{"formula": "Si: the Si(001) surface with 1 Al and 3 N added, structure 9cc9ff", "xc": "PBEsol", "net change in energy since the start [eV]": 0.12}